MACE-MPA-0 (machine-learned potential) gives tetragonal Fe₂NiW (P4/mmm) an energy of mixing from Fe3W and Ni3W in the Pm-3m structure of -77.79 meV/atom.